Computed values

crystal & system & theory & remark & Q_Bader of Ir (ground state) [e] & final-state Bader charge of Ir, including the core-hole charge [e] \\
\hline
bare Ir(111) & surface Ir atom (bonded to H and 9 Ir, and to Si of the adsorbate; 0.1 Å above the adsorbate-free surface's top heavy atom; one of 2 alike) beside reacted SiH2Cl2 (split into Cl2Si (on Ir) and 2 × H (on Ir)), coverage 0.98 per nm² & r2SCAN on r2SCAN+rVV10 geometries & other products may be lower & -0.50 & -0.60 \\